- ScAlTeO6 (P-31c), (10-12) surface, ending in 2 O over 2 O and AlTe, from the bulk band edges: HSE electron affinity 3.58 eV
- NdPS(101) surface (Pnma), Nd termination above Nd and S: r²SCAN (remark: 4f levels left out) filled surface states above valence top 0.12 eV, tensile surface stress averaged over directions 0.8 N/m
- α-Si3N4, Al substitutional on Si (Al(Si)), 6c (0.09, 0.83, 0.29): r2SCAN with HSE06 band edges (remark: further charges may be stable) zero phonon line (electron capture at charge 0) 5.02 eV, relaxation energy (electron capture at charge 0) 0.76 eV, mean phonon energy (electron capture at charge 0) 91 meV, lower bound on the Huang Rhys factor (electron capture at charge 0) 8.3, classical barrier to nonradiative capture (electron capture at charge 0) 5.99 eV, emission peak if radiative (electron capture at charge 0) 4.26 eV
- ordered SiSe0.5S1.5 (Cm), Al substitutional on Si (Al(Si)): r2SCAN+rVV10 with HSE06 band edges (remark: further charges may be stable) transition level above valence band (0/-1) 1.24 eV, transition level below conduction band (0/-1) 2.25 eV